First-principles data

Task: estimate the r²SCAN result for Nb₄W₂PtCu in R3̄m.
Answer: elastic stiffness coefficient c33 339.0 GPa, elastic stiffness coefficient c44 48.03 GPa, ν_H 0.375, polycrystalline P-wave velocity 4.892 km/s, polycrystalline transverse sound velocity 2.189 km/s and Debye characteristic temperature from elastic data 289.0 K